Computed values

Q: What does r2SCAN+rVV10 give for Ta₂Se (P4/nmm, #129)?
A: The states at the Fermi level per eV per atom of its element (Ta 5d) is 0.80 and the states at the Fermi level per eV per atom of its element (Se 4p) is 0.13.